V4GaGeC2(11-20) surface (#187), 5.9 Å thick film | r2SCAN | density of states within about 0.2 eV of the Fermi level: 0.724 states/eV per atom
orthorhombic perovskite ZnGeO3(1 0 0) surface, 7.6 Å thick film | HSE06 | computed band gap: 3.24 eV
NbFeGe(1 0 0) surface (#62), 12.5 Å thick film | LDA (remark: doubtful: it includes the strain energy of another functional's geometry) | surface energy: 2.88 J/m²
CrIr4(0 0 1) surface (#87), 9.4 Å thick film | PBEsol | net magnetic moment: 0.26 μB per atom
Pd2AsTe(11-20) surface (#187), 9.9 Å thick film | optB86b-vdW (remark: doubtful: it includes the strain energy of another functional's geometry) | surface energy: 0.80 J/m²
PuPt2Si2(1 0 0) surface (#129), 6.3 Å thick film | PBEsol (remark: not the ground state) | density of states within about 0.2 eV of the Fermi level: 2.229 states/eV per atom | spin polarisation near the Fermi level: 73.82 % | largest spin moment on one atom: 5.172 μB
KGaTe2 (#122) | LDA | volume: 33.6 Å³ per atom
BaCa2ScTi2O9 (P-3m1) | HSE06 | volume: 12.4 Å³ per atom